Simulation summary

PdNi3 (R-3m), (11-20) slab, film 6.4 angstroms in thickness
functional: LDA
remark: doubtful: it includes the strain energy of another functional's geometry
γ_surf: 2.77 J/m2

NaVF4 (P2_1/c), (001) slab, film 11.0 angstroms in thickness
functional: HISS
remark: doubtful: it includes the strain energy of another functional's geometry
γ_surf: 0.53 J/m2

BaMgPt2Al (I-4m2), (100) slab, film 8.6 angstroms in thickness
functional: r2SCAN
γ_surf: 0.97 J/m2

RhPt2Sn4 (R-3m), (10-11) slab, film 7.2 angstroms in thickness
functional: r2SCAN
γ_surf: 0.88 J/m2

CaYCu2Ge2 (P-3m1), (11-20) slab, film 4.2 angstroms in thickness
functional: PBEsol
γ_surf: 1.33 J/m2

Mg8In3 (C2/m), (100) slab, film 14.4 angstroms in thickness
functional: TM
remark: doubtful: it includes the strain energy of another functional's geometry
γ_surf: 0.91 J/m2

Ba4PBiO (I4mm), (100) slab, film 12.8 angstroms in thickness
functional: PBEsol
γ_surf: 0.55 J/m2

HfZr2TiN4 (P4mm), (110) slab, film 6.7 angstroms in thickness
functional: HSE06
remark: doubtful: it includes the strain energy of another functional's geometry
γ_surf: 1.44 J/m2

ScPo (P63/mmc), (11-20) surface, 4.0 Å film
functional: PBEsol
γ_surf: 0.53 J/m2

MgPbSSe (P-6m2), (11-20) slab, film 3.9 angstroms in thickness
functional: SevenNet-0 (machine-learned potential)
γ_surf: 0.12 J/m2

TiRu3P2 (Pmc21), (010) surface, 13.6 Å film
functional: HSE06
remark: doubtful: it includes the strain energy of another functional's geometry
γ_surf: 2.48 J/m2

GaAlAs2 (P-3m1), (11-20) slab, film 11.2 angstroms in thickness
functional: HSE06
remark: doubtful: it includes the strain energy of another functional's geometry
γ_surf: 0.34 J/m2